Simulation summary

* non-crystalline InGaZnO4, O atom (bonded to 1 In and 3 Zn; 2.84 Å from the defect) at an O vacancy holding one H (charge +1; as H on metal; the missing O was bonded to 1 Ga and 2 Zn; nearest metals Zn at 1.9 Å, Zn at 2.1 Å, Ga at 2.1 Å, Zn at 2.8 Å and In at 3.3 Å): LAK on r2SCAN geometries (remark: such values missed their lab check; a learned potential made the glass; includes a lasting rearrangement of the glass) ¹⁷O quadrupolar coupling constant C_Q -1.33 MHz